formula; symmetry; system; functional; lowest zone-centre optic mode frequency (negative when imaginary) [cm⁻¹]
cubic HgTe; F-43m; [001] axis strained uniaxially by +1.6%; revPBE+D3(BJ); 113.9
tetragonal HgCd2S3; I-4m2; -; DFT (PBE); 30.56
vacancy-ordered double perovskite MoRb2Cl6; -; -; PET-OMat-S (machine-learned potential); 20.71
trigonal AlIn2NSb2; P3m1; -; PBE+D4; 25.45
tetragonal IrW; P4/mmm; -; RPBE; 111.5
2H-SiC; P6_3mc; -1.5% strain along [0001], no Poisson relaxation; WC; 253.1
cubic NbKO3; -; (001)-plane biaxial strain: -2%; DFT (PBEsol); -245.5
ScInN2; R-3m; +2% biaxial strain in the (10-10) plane, other dimensions held; MACE-MPA-0 (machine-learned potential); 74.32